Calculated properties

## tetragonal Mn2NiAl3 (space group P4/mmm), (110) slab, 5.9 Å thick
WC results
remark: doubtful: it includes the strain energy of another functional's geometry
surface energy: 2.17 J/m²

## beta-beryllium nitride, (10-10) slab, 7.4 Å thick
N12-SX results
remark: doubtful: it includes the strain energy of another functional's geometry
surface energy: 1.84 J/m²

## tetragonal Ti2Sn (space group I4/mmm), (001) slab, 9.0 Å thick
r²SCAN results
surface energy: 2.76 J/m²

## rhombohedral Sc2Au4ZnGa (space group R-3m), (10-10) slab, 6.6 Å thick
r²SCAN+SOC results
remark: doubtful: it includes the strain energy of another functional's geometry
surface energy: 1.13 J/m²

## tetragonal Mg4AgGa5 (space group P4/mmm), (110) slab, 6.3 Å thick
PET-MAD-S 1.6 (machine-learned potential) results
surface energy: 0.71 J/m²

## monoclinic CuHgO2 (space group C2/m), (010) slab, 4.5 Å thick
GGA-PBEsol results
surface energy: 1.29 J/m²

## tetragonal ZrNiSi (space group I4/mmm), (001) slab, 6.5 Å thick
r²SCAN results
surface energy: 2.03 J/m²

## rhombohedral Sc2S3 (scandium sesquisulfide) (space group R-3c), (10-10) slab, 5.5 Å thick
PET-MAD-S 1.6+D3(BJ) (machine-learned potential) results
surface energy: 1.10 J/m²

## monoclinic Sc2Pd2Ge (space group C2/c), (100) slab, 8.5 Å thick
AM05 results
remark: doubtful: it includes the strain energy of another functional's geometry
surface energy: 1.68 J/m²

## trigonal PdAgSn2 (space group P-3m1), (10-10) slab, 10.8 Å thick
GGA-PBEsol results
surface energy: 0.90 J/m²

## rhombohedral CaLaAsSe (space group R3m), (11-20) slab, 6.4 Å thick
r²SCAN results
surface energy: 1.11 J/m²

## tetragonal V3Cr2Ru (space group P4/mmm), (101) slab, 8.3 Å thick
HSE results
remark: doubtful: it includes the strain energy of another functional's geometry
surface energy: 3.47 J/m²

## Zr3FeAl3Si2 (space group P-62m), (10-10) surface, 17.1 Å film
PET-OMat-S (machine-learned potential) results
surface energy: 1.53 J/m²

## Ca3La2 (space group R-3m), (11-20) surface, 7.5 Å film
r²SCAN+SOC results
remark: doubtful: it includes the strain energy of another functional's geometry
surface energy: 0.68 J/m²

## triclinic Rb2AgPS4 (space group P-1), (100) slab, 11.5 Å thick
rev-vdW-DF2 results
remark: doubtful: it includes the strain energy of another functional's geometry
surface energy: 0.32 J/m²

## trigonal MgZn2F6 (space group P-31m), (10-10) slab, 13.3 Å thick
GGA-PBEsol results
surface energy: 0.73 J/m²